Q: What does r²SCAN with HSE06 band edges give for S_O in yttrium ultraphosphate (YP5O14) (No. 15) (Wyckoff site 8f, x = 0.08, y = 0.07, z = 0.09) (remark: further charges may be stable)?
A: The N_unpaired (q = +2) is 0.00, the N_unpaired (q = +1) is 1 and the N_unpaired (q = 0) is 0.00.

Task: estimate the r²SCAN+rVV10 with HSE06 band edges result for F_S in K2ThSeS2 (No. 12) (remark: further charges may be stable).
Answer: N_unpaired (q = +1) 0.00 and N_unpaired (q = 0) 1

Task: estimate the r²SCAN with HSE06 band edges result for Li_Mg in MgGeTeO6 (No. 163) (remark: further charges may be stable).
Answer: N_unpaired (q = 0) 1 and N_unpaired (q = -1) 0.00

Task: estimate the r²SCAN+rVV10 with HSE06 band edges result for Te on I's site in α-BeI2 (Ibam).
Answer: N_unpaired (q = +1) 0.00, N_unpaired (q = 0) 1 and N_unpaired (q = -1) 0.00

Task: estimate the r²SCAN with HSE06 band edges result for Va_Ba in Ba3(BO3)As (No. 194) (Wyckoff position 4f (1/3, 2/3, 0.6)) (remark: further charges may be stable).
Answer: N_unpaired (q = -1) 1 and N_unpaired (q = -2) 0.00

Q: What does r²SCAN+rVV10 with HSE06 band edges give for N on Te's site in Sr3Te2S (I4/mmm)?
A: The N_unpaired (q = 0) is 1 and the N_unpaired (q = -1) is 0.00.

Task: estimate the r²SCAN+rVV10 with HSE06 band edges result for Cu_Bi in BiCuS2 (No. 62) (remark: further charges may be stable).
Answer: N_unpaired (q = 0) 0.00, N_unpaired (q = -1) 1 and N_unpaired (q = -2) 0.00

Task: estimate the r²SCAN with HSE06 band edges result for Al_Mg in SrMgP3O2N5 (No. 14) (remark: further charges may be stable).
Answer: N_unpaired (q = +1) 0.00 and N_unpaired (q = 0) 1

Q: What does r²SCAN with HSE06 band edges give for In_Cd in CdZn4Se4S (No. 44) (remark: further charges may be stable)?
A: The N_unpaired (q = +1) is 0.00 and the N_unpaired (q = 0) is 1.

Q: What does r²SCAN with HSE06 band edges give for N_O in CaAl2SiO6 (No. 9) (Wyckoff site 4a, x = 0.4, y = 0.09, z = 0.63)?
A: The N_unpaired (q = +2) is 1, the N_unpaired (q = +1) is 0.00, the N_unpaired (q = 0) is 1 and the N_unpaired (q = -1) is 0.00.

Task: estimate the r²SCAN with HSE06 band edges result for Ca_Ga in Ca3Ga2N4 (No. 15) (remark: further charges may be stable).
Answer: N_unpaired (q = 0) 1 and N_unpaired (q = -1) 0.00

Q: What does r²SCAN with HSE06 band edges give for Va_S in BiAl2S4 (No. 126)?
A: The N_unpaired (q = +2) is 0.00, the N_unpaired (q = 0) is 0.00 and the N_unpaired (q = -1) is 1.

Task: estimate the r²SCAN with HSE06 band edges result for Al_N in 4H-aluminium nitride (No. 186) (Wyckoff site 2a, x = 0, y = 0, z = 0.31) (remark: further charges may be stable).
Answer: N_unpaired (q = -2) 0.00

Task: estimate the r²SCAN+rVV10 with HSE06 band edges result for Va_Zn in CsErZnSe3 (No. 63).
Answer: N_unpaired (q = +2) 0.00, N_unpaired (q = 0) 0.00, N_unpaired (q = -1) 1 and N_unpaired (q = -2) 0.00

Task: estimate the r²SCAN with HSE06 band edges result for interstitial O in MgSO4 (Cmcm).
Answer: N_unpaired (q = +1) 1, N_unpaired (q = 0) 0.00 and N_unpaired (q = -2) 0.00

Q: What does r²SCAN with HSE06 band edges give for Va_P in KSi2P3 (No. 15) (Wyckoff site 8f, x = 0.15, y = 0.32, z = 0.82)?
A: The N_unpaired (q = +1) is 0.00, the N_unpaired (q = 0) is 1 and the N_unpaired (q = -1) is 0.00.

Task: estimate the r²SCAN with HSE06 band edges result for Sn on Bi's site in Ca2BiGaO6 (P21/c) (remark: further charges may be stable).
Answer: N_unpaired (q = +1) 0.00, N_unpaired (q = 0) 1 and N_unpaired (q = -1) 0.00

Task: estimate the r²SCAN with HSE06 band edges result for interstitial Lu in Lu2O3 (Ia-3) (remark: further charges may be stable).
Answer: N_unpaired (q = +3) 0.00, N_unpaired (q = +2) 1 and N_unpaired (q = +1) 0.00

Task: estimate the r²SCAN with HSE06 band edges result for S on O's site in Al2O3 (Pbcn) (site 8d at 0.15 0.39 0.4) (remark: further charges may be stable).
Answer: N_unpaired (q = +4) 0.00, N_unpaired (q = +2) 0.00, N_unpaired (q = +1) 1 and N_unpaired (q = 0) 0.00

Task: estimate the r²SCAN with HSE06 band edges result for In_Sn in Sr2Sn (No. 62).
Answer: N_unpaired (q = 0) 1 and N_unpaired (q = -1) 0.00

Task: estimate the r²SCAN with HSE06 band edges result for Al on Mg's site in Mg3MoN4 (Pmn21) (site 4b at 0.25 0.33 0.5) (remark: further charges may be stable).
Answer: N_unpaired (q = +1) 0.00 and N_unpaired (q = 0) 1

Q: What does r²SCAN with HSE06 band edges give for Va_O in scandium(III) selenite (Sc2(SeO3)3) (No. 176) (Wyck. 12i, x/a = 0.17, y/b = 0.75, z/c = 0.58) (remark: further charges may be stable)?
A: The N_unpaired (q = +2) is 0.00, the N_unpaired (q = +1) is 1 and the N_unpaired (q = 0) is 0.00.

Task: estimate the r²SCAN with HSE06 band edges result for N_O in rhombohedral double perovskite Ba2BiSbO6.
Answer: N_unpaired (q = +1) 0.00, N_unpaired (q = 0) 1 and N_unpaired (q = -1) 0.00

Task: estimate the r²SCAN+rVV10 with HSE06 band edges result for Br_S in MgPSeS2 (No. 12).
Answer: N_unpaired (q = +1) 0.00, N_unpaired (q = 0) 1 and N_unpaired (q = -1) 0.00

Task: estimate the r²SCAN with HSE06 band edges result for B_i in CsNbB2O6 (No. 31) (remark: further charges may be stable).
Answer: N_unpaired (q = +3) 0.00, N_unpaired (q = +2) 1 and N_unpaired (q = 0) 1

Task: estimate the r²SCAN with HSE06 band edges result for Li_Sr in strontium zirconium trioxide (SrZrO3) (No. 62).
Answer: N_unpaired (q = +1) 0.00, N_unpaired (q = 0) 1 and N_unpaired (q = -1) 0.00

Task: estimate the r²SCAN with HSE06 band edges result for Si_As in cristobalite-type boron arsenate (remark: further charges may be stable).
Answer: N_unpaired (q = 0) 1 and N_unpaired (q = -1) 0.00

Q: What does r²SCAN with HSE06 band edges give for Ce_Mg in magnesium germanium nitride (MgGeN2) (No. 8) (Wyckoff site 2a, x = 0.25, y = 0, z = 0.75) (remark: further charges may be stable)?
A: The N_unpaired (q = +2) is 0.00 and the N_unpaired (q = +1) is 1.

Q: What does r²SCAN+rVV10 with HSE06 band edges give for S_P in AsP5 (No. 8) (Wyckoff site 2a, x = 0.26, y = 0, z = 0.14)?
A: The N_unpaired (q = +1) is 0.00, the N_unpaired (q = 0) is 1 and the N_unpaired (q = -1) is 0.00.

Q: What does r²SCAN+rVV10 with HSE06 band edges give for Mg_Al in cuprous aluminum tetrabromide (CuAlBr4) (No. 112) (remark: further charges may be stable)?
A: The N_unpaired (q = 0) is 1 and the N_unpaired (q = -1) is 0.00.

Q: What does r²SCAN with HSE06 band edges give for F_O in BaSm2PtO5 (No. 127) (2b position, fractional coordinates 0, 0, 0.5)?
A: The N_unpaired (q = +1) is 0.00, the N_unpaired (q = 0) is 1 and the N_unpaired (q = -1) is 0.00.

Task: estimate the r²SCAN+rVV10 with HSE06 band edges result for Mn_Cd in HgCd7Te8 (No. 216) (at (x, y, z) = (0.0, 0.25, 0.25), Wyckoff 24g).
Answer: N_unpaired (q = 0) 5